When the reaction [C12H28NSi]* + HfCl4 → Cl* + [C12H28NSi]HfCl3* at a full inhibitor layer of (dimethylamino)dimethyl(octyl)silane (bound by SiMe2(nOct)(NMe2) → SiC12H28N* + ½ H2; 1.3 per nm²) on bare Cu(111) (1.48 nm² cell) is calculated with r2SCAN+rVV10, the q_B(reacting Cu, TS) from Bader charge analysis is 0.11 e, the q_B(reacting N, TS) from Bader charge analysis is -1.44 e, the q_B(reacting Hf, TS) from Bader charge analysis is 2.40 e and the q_B(reacting Cl, TS) from Bader charge analysis is -0.65 e.